First-principles data

LDA predicts that rhombohedral Fe2Co4InAl (R-3m) (under biaxial strain of +1.2% in the (0001) plane) (remark: doubtful) has a density of states within about 0.2 eV of the Fermi energy of 0.342 states/eV per atom and a spin polarization near the Fermi level of 22.19 %.
PBEsol predicts that trigonal Cu2CdSnO4 (P-3m1) (at p = 16 GPa) (remark: doubtful) has a density of states within about 0.2 eV of the Fermi energy of 0.384 states/eV per atom.
PW91 predicts that orthorhombic NbW2Mo (Pmmm) has a density of states within about 0.2 eV of the Fermi energy of 0.442 states/eV per atom and a ⟨vF⟩ of 7.465 10⁵ m/s.
PBEsol gives orthorhombic MnNbC2 (Amm2) a density of states within about 0.2 eV of the Fermi energy of 0.530 states/eV per atom, a ⟨vF⟩ of 3.564 10⁵ m/s, a spin polarization near the Fermi level of -33.60 % and a maximum site-projected spin moment of 0.896 Bohr magnetons.